DFT results

Compound & System & Functional & Remark & ⁷¹Ga C_Q [MHz] \\
\hline
a-InGaO (In:Ga = 1:5) & Ga atom (bonded to 4 O at 1.83 to 1.86 Å) (the 2nd highest in coupling of 3 such), defect-free, melt-quenched sample 3 & HSE06 on r2SCAN geometries & such values missed their lab check; a learned potential made the glass & 13.9 \\
a-GaZnO (Ga:Zn = 5:1) & Ga atom (bonded to 4 O; 3.23 Å from the defect) at an O vacancy holding one H (charge -1; as H on metal; the missing O was bonded to 3 Ga; nearest metals Ga at 1.6 Å, Ga at 1.7 Å, Ga at 2.2 Å, Ga at 3.2 Å and Ga at 3.3 Å) & HSE06 on r2SCAN geometries & such values missed their lab check; a learned potential made the glass; metals trap two of the electrons; the sign means little, as η is near 1 & -21.7 \\